crystal, case, functional, remark, mean Born effective charge of O along a [e], mean Born effective charge of O along b [e], mean Born effective charge of O along c [e]
perovskite CaTiO3 with 2 Na for Ca and 2 Ta for Ti in 8 formula units, "one quasi-random cell, stress-free, space group P1, pseudocubic axes a ≤ b ≤ c", PBEsol on r2SCAN+rVV10 geometries, not checked against measurements, -3.06, -3.05, -2.94